DFT results

Formula & Symmetry & System & Functional & Remark & Result \\
\hline
α-quartz SiO2 & P3221 & N on O's site next to S on O's site, charge +1, C1 symmetry, local vibrational mode: the only one, in a phonon gap & HSE06 at r²SCAN's lattice & its lab check passed, but had no case like this & harmonic vibrational frequency 955 1/cm \\
adsorbate-free Si(001)-(2x1) & - & band of the Si-Si stretch of Si bonded to three Cl and Si (mixed with the symmetric Si-Cl stretch of Cl bonded to Si; one mode per cell) at the reacting site after the step SiHCl3(g) → SiCl3* + H* (at the two atoms of one dimer (bare Si and bare Si)), cell covering 2.4 square nanometres & PBEsol & the product may have lower forms & harmonic frequency 530 1/cm \\